Simulation summary

Compound  Space group  Case  Method  Largest atomic shift in the host crystal [Å]
trigonal InHgTlCl6  P312  neutral In self-interstitial, 27-atom cell  r²SCAN  3.133